YSn3N4 (P63/mmc) was studied in PBEsol, where its lowest zone-center optical phonon frequency (negative if imaginary) equals -53.81 cm^-1. monoclinic HgAlGaSe₂Te₂ (C2, No. 5) was studied in MACE-MPA-0+D3(BJ) (machine-learned potential), where its lowest zone-center optical phonon frequency (negative if imaginary) equals 40.09 cm^-1. Within PET-OMat-S (machine-learned potential), rhombohedral In₄Al₃NSb₆ (R3m, No. 160) is found to have a lowest zone-center optical phonon frequency (negative if imaginary) of 20.18 cm^-1. Within MACE-MPA-0 (machine-learned potential), tetragonal AgAlPbO₄ (I4̄, No. 82) is found to have a lowest zone-center optical phonon frequency (negative if imaginary) of 35.87 cm^-1. Within PBEsol, orthorhombic Ba₃ZnO₄ (Amm2, No. 38) is found to have a lowest zone-center optical phonon frequency (negative if imaginary) of -88.84 cm^-1, an average electronic part of the relative permittivity of 4.112 and a long-wavelength refractive index n_∞ averaged over polarisation directions of 2.028. tetragonal BeMnO₂ (I4̄2d, No. 122) was studied in PET-OMat-S (machine-learned potential) (remark: not the ground state), where its lowest zone-center optical phonon frequency (negative if imaginary) equals 129.4 cm^-1. tetragonal Ti₁₀Mn₈FeNi (I4/mmm, No. 139) was studied in MACE-MPA-0 (machine-learned potential), where its lowest zone-center optical phonon frequency (negative if imaginary) equals 63.86 cm^-1. triclinic C₂₀H₈Br₂Mn₂O₈S₂ (P1̄, No. 2) was studied in rVV10, where its lowest zone-center optical phonon frequency (negative if imaginary) equals 41.95 cm^-1.